DFT results

We ran r2SCAN on CdSe (P63mc) (wurtzite structure, in tension along [10-10], other stresses relaxed) and found that its min. Cd-Se distance at max. stress (neighbors defined at zero strain) is 2.65 Å and its maximum Cd–Se bond length at peak stress (bonds as defined in the unstrained crystal) is 2.94 Å.